Simulation summary

AM05 run on CuBiTe₂ (R3m, no. 160) finished: density of states within about 0.2 eV of the Fermi energy = 0.278 states/eV per atom